Q: What does r2SCAN give for CoSi2 (Fm-3m) (fluorite structure, (110)[1-10] shear, other stress components relaxed)?
A: The shear modulus G at small strain is 52 GPa.

Task: estimate the r2SCAN result for ZrO2 (Pca21) (polar orthorhombic, axes b < c < a, shear on the (001) plane along [100], other stress components relaxed).
Answer: shear modulus G at small strain 85 GPa